DFT results

When the Si_Al defect (5-fold site) in orthorhombic CaZn₂Al₂ (No. 67) (1 in every 12 substituted) is calculated with DFT-r2SCAN, the substitution energy is -0.39 eV.
We ran DFT-r2SCAN on monoclinic Cd₅HgS₃Se₃ (No. 8) and found that its volume is 27.3 Å³/atom.
When monoclinic Sr₅S₄Se (No. 12) is calculated with DFT-r2SCAN, the calculated widest gap near the Fermi level is 2.808 eV and the calculated gap between filled and empty levels is 2.808 eV.
We ran OFR2 on cubic MoNi₅ (No. 216) and found that its density of states within about 0.4 eV of the Fermi level is 1.004 states/eV per atom.
We ran LAK on orthorhombic Ru₅Si₃ (No. 55) and found that its density of states within about 0.4 eV of the Fermi level is 0.701 states/eV per atom.
We ran HLE16 on orthorhombic B₈P₆SbAs (No. 38) and found that its calculated band gap is 1.58 eV.
We ran PET-OMat-S (machine-learned potential) on Ag7Cu2 (R-3) and found that its formation energy is 0.07 eV/atom.
When monoclinic Hg₂Zn₃Te₅ (No. 8) is calculated with DFT (LDA), the calculated band gap is 0.21 eV.
When the Se_Ag⁰ defect in monoclinic AgSbSe₃ (No. 12) (30-site supercell) is calculated with DFT-PBEsol, the density of states within about 0.4 eV of the Fermi level is 0.417 states/eV per atom.
We ran DFT-HSE06 on Y substituting for Sc in ScPdNi4 (F-43m) (1 in 4) and found that its substitution energy is 0.27 eV.
We ran PBEsol+SOC on a (001)-cut slab of MnAl₂Ge (roughly 8 angstroms thick, using the ordered phase's crystallographic axes, outermost aluminum atoms replaced by gallium) and found that its work function is 4.36 eV.
We ran DFT-r2SCAN on the (11-20) surface of Fe2PtNi (R-3m) (7.8 Å film) and found that its net magnetic moment is 1.82 μB/atom.
We ran DFT-r2SCAN on the Vac_Ir⁰ defect (site 1 of 2) in hexagonal VCrIr₆ (No. 187) (24-site supercell) and found that its mean outward shift of the defect site's first shell of neighbours is -0.030 Å and its largest shift of a host atom is 0.051 Å.
We ran PBEsol+D3(BJ) on the V_Lu⁰ defect (site 4 of 4) in rhombohedral Sr₃Lu₄O₉ (No. 146) (32-site supercell) and found that its net spin moment of the cell is 2.999 μB and its largest spin moment on one atom is 0.357 μB.
When CaPb2Te3 (Immm) is calculated with r2SCAN+rVV10, the calculated smallest direct gap is 1.725 eV.
When orthorhombic Cu₃Au₅In (No. 44) is calculated with PET-MAD-S 1.6 (machine-learned potential), the formation energy is -0.04 eV/atom.
When tetragonal Fe₄Co₅ (No. 139) is calculated with PET-OMat-S (machine-learned potential), the shear modulus (Hill average) is 81.75 GPa, the Young's modulus (Hill average) is 212.0 GPa, the elastic constant C11 is 231.8 GPa, the elastic constant C12 is 144.2 GPa, the elastic constant C13 is 143.6 GPa and the elastic constant C33 is 235.6 GPa.
When tetragonal Ti₅Pt₄Pd(110) surface (No. 123) (thickness t = 7.9 Å) is calculated with vdW-DF2, the density of states within about 0.2 eV of the Fermi level is 1.250 states/eV per atom.
We ran OFR2 on monoclinic KLiZnO₂(100) surface (No. 12) (thickness t = 9.3 Å) (remark: doubtful: it includes the strain energy of another functional's geometry) and found that its surface energy is 0.69 J/m2.
We ran DFT-PBEsol on Ge substituting for C (site 5 of 8) in TaSiC2 (Cm) (1 in 24) (remark: doubtful: it relaxed to a cell whose proportions differ from the given one's by over 8%) and found that its density of states within about 0.4 eV of the Fermi level is 0.362 states/eV per atom.
We ran DFT-PBEsol on orthorhombic Ag₃InSn₂(010) surface (No. 63) (thickness t = 8.5 Å) and found that its work function is 4.36 eV.
We ran PET-MAD-S 1.6 (machine-learned potential) on tetragonal La₂Cu₃CdSn₄ (No. 115) and found that its volume is 22.5 Å³/atom.
We ran optPBE-vdW on an ultrathin sheet of Ti₂ZrMoSe₈ and found that its work function is 5.48 eV.
We ran DFT-r2SCAN on cubic LiNbOsSn(110) surface (No. 216) (thickness t = 11.1 Å) and found that its mean distance to the nearest neighbour is 2.653 Å, its distance between the film's outermost nuclei is 10.72 Å and its shortest distance between two atoms is 2.574 Å.
When monoclinic Hf₆C₅O(010) surface (No. 12) (thickness t = 4.9 Å) is calculated with DFT-HSE06, the calculated band gap is 0.00 eV.
When the V_Sn⁰ defect (site 1 of 2) in tetragonal Mg₄GaSn₃ (No. 123) (32-site supercell) is calculated with DFT-PBEsol (remark: doubtful), the density of states within about 0.4 eV of the Fermi level is 0.428 states/eV per atom.
When Fr2PtH2 (I4/mmm) is calculated with DFT-HSE06, the calculated band gap is 2.01 eV.
When a neutral vanadium antisite on the Mg site (site 2 of 3) in tetragonal CaMg₆VO₈ (No. 123) (32-site supercell, all Δμ = 0 relative to the elemental phases) is calculated with DFT-r2SCAN, the formation energy is 1.63 eV.
We ran DFT-PBEsol on tetragonal TaRu₃Ge₂ (No. 123) and found that its density of states within about 0.2 eV of the Fermi level is 0.569 states/eV per atom, its shear modulus (Hill average) is 87.17 GPa, its Young's modulus (Hill average) is 234.6 GPa, its elastic constant C11 is 389.7 GPa, its elastic constant C12 is 161.5 GPa and its elastic constant C13 is 200.8 GPa.
We ran MACE-MPA-0 (machine-learned potential) on the W_Si defect in Mn5Si3-type Y₅Si₃ (1 in every 12 substituted) and found that its substitution energy is 3.95 eV.
We ran DFT-HSE06 on the S_Te defect in cubic zinc telluride (ZnTe) (No. 216) (with 3.7% sulfur) and found that its lattice constant a is 6.120 Å, its mean distance from the doped site to its 4 nearest neighbours is 2.432 Å and its change in volume per atom is -1.234 %.
We ran DFT-PBEsol on trigonal CsNa₂Li₃Bi₂ (No. 156) and found that its elastic constant C44 is 1.01 GPa, its highest zone-centre vibration of the computed cell is 381.3 cm⁻¹, its energy of mixing from CsNa5Bi2 and CsLi5Bi2 in the P3m1 structure is 31.00 meV/atom and its Poisson's ratio (Hill average) is 0.353.